{"formula": "Rb2Tl3InCr6O24", "sg": "P-3", "xc": "r2SCAN+rVV10", "cell volume per atom [Å³/atom]": 15}